Simulation summary

| formula | case | method | remark | ΔM_spin of the FM slab upon adsorption [μB per molecule] |
|---|---|---|---|---|
| bare Co(0001) surface | ordered monolayer of the carboxylic acid C9H18O2 (R-COOH → RCOO* + ½ H2, R = octyl), 3.81 molecules per nm², 1 per cell | optB88-vdW on rev-vdW-DF2 geometries | not checked against measurements; uncertain by about 0.2 μB | -0.1 |
| bare Ni(111) | ordered monolayer of the thiol C4H10S (R-SH → RS* + ½ H2, R = butyl), 3.85 molecules per nm², 1 per cell | rev-vdW-DF2 | not checked against measurements; uncertain by about 0.2 μB | -0.4 |